First-principles data

r²SCAN gives BaVNiAs2 (I-4m2, no. 119) (constrained to the BaVNiP2 lattice) a density of states within about 0.2 eV of the Fermi level of 0.394 states/eV per atom, a spin polarisation near the Fermi level of 42.44 % and a largest spin moment on one atom of 1.418 μB.
HSE gives BaPt2Li4 (I4/mmm, no. 139) (constrained to the BaPt2Au4 lattice) a density of states within about 0.2 eV of the Fermi level of 0.443 states/eV per atom.
GGA-PBEsol gives SrSn5 (P6/mmm, no. 191) (constrained to the SrIn5 lattice) a density of states within about 0.2 eV of the Fermi level of 0.451 states/eV per atom.
SG4 gives Sn3PbSi2 (Imm2, no. 44) (constrained to the Sn3GeSi2 lattice) a density of states within about 0.2 eV of the Fermi level of 0.058 states/eV per atom.
WC gives ordered W0.4Mo0.6C (P-6m2, no. 187) a density of states within about 0.2 eV of the Fermi level of 0.199 states/eV per atom.
HSE gives Mo (Fd-3m) a density of states within about 0.2 eV of the Fermi level of 0.933 states/eV per atom.
HISS+SOC predicts that Ta3MoN4 (P-6m2) has a density of states within about 0.2 eV of the Fermi level of 0.267 states/eV per atom.
PBEsol+SOC predicts that Ta2Ti3C2N3 (P-6m2, no. 187) has a density of states within about 0.2 eV of the Fermi level of 0.753 states/eV per atom, a largest spin moment on one atom of 0.242 μB and a largest orbital moment on one atom, in size of 0.006 μB.
SOGGA11 predicts that Ge2SiC (P-4m2, no. 115) (pressurized to 3 GPa) has a density of states within about 0.2 eV of the Fermi level of 0.097 states/eV per atom.
GGA-PBEsol gives β-LiAl a density of states within about 0.2 eV of the Fermi level of 0.198 states/eV per atom, a mean Fermi velocity of 5.395 10⁵ m/s, a Drude plasma energy (mean over directions) of 3.029 eV and a resistivity times mean free path, ρλ (mean over directions) of 31.60 10⁻¹⁶ Ω m².
r²SCAN gives W3TiC4 (Cmm2, no. 35) a density of states within about 0.2 eV of the Fermi level of 0.602 states/eV per atom.
rMS-RPBEl predicts that YGeS (P4/nmm, no. 129) has a density of states within about 0.2 eV of the Fermi level of 0.306 states/eV per atom.
OFR2 predicts that PtRh2 (P-3m1, no. 164) has a density of states within about 0.2 eV of the Fermi level of 1.565 states/eV per atom and a mean Fermi velocity of 4.045 10⁵ m/s.
WC predicts that Ni2Ge (P-62m, no. 189) has a density of states within about 0.2 eV of the Fermi level of 0.333 states/eV per atom.
BEEF-vdW gives ordered Cs0.5Rb1.5CuO2 (Amm2, no. 38) a density of states within about 0.2 eV of the Fermi level of 0.827 states/eV per atom, a spin polarisation near the Fermi level of -99.95 % and a largest spin moment on one atom of 0.343 μB.
r²SCAN gives HfTiNbSn (P4mm, no. 99) a density of states within about 0.2 eV of the Fermi level of 0.654 states/eV per atom and a mean Fermi velocity of 3.951 10⁵ m/s.
r²SCAN gives Pd3Ag (Pm-3m, no. 221) (-2.25% biaxial strain parallel to (001), zero out-of-plane strain) a density of states within about 0.2 eV of the Fermi level of 0.935 states/eV per atom, an energy relative to the unstrained cell of 18.09 meV/atom and a mean in-plane stress, positive in tension of -8.980 GPa.
GGA-PBEsol predicts that ordered NbZr0.5Ti0.5N2 (P3m1, no. 156) (constrained to the Hf2ZrTiN4 lattice) has a density of states within about 0.2 eV of the Fermi level of 0.349 states/eV per atom.
HSE predicts that BaMoRuAs2 (I-4m2, no. 119) has a density of states within about 0.2 eV of the Fermi level of 0.589 states/eV per atom.
BEEF-vdW predicts that La3Al (I4/mmm, no. 139) has a density of states within about 0.2 eV of the Fermi level of 1.446 states/eV per atom and a mean Fermi velocity of 3.228 10⁵ m/s.
AM05 predicts that NbWMo4 (Cmmm) has a density of states within about 0.2 eV of the Fermi level of 0.501 states/eV per atom.
GGA-PBEsol gives InGaAs2 (Pmm2) a density of states within about 0.2 eV of the Fermi level of 0.362 states/eV per atom.
TM predicts that In2Bi (P6_3/mmc, no. 194) has a density of states within about 0.2 eV of the Fermi level of 0.378 states/eV per atom.
r²SCAN predicts that IrSnSe4 (C2/m, no. 12) (biaxial ε∥ = -1.6%, (100) plane) has a density of states within about 0.2 eV of the Fermi level of 0.635 states/eV per atom.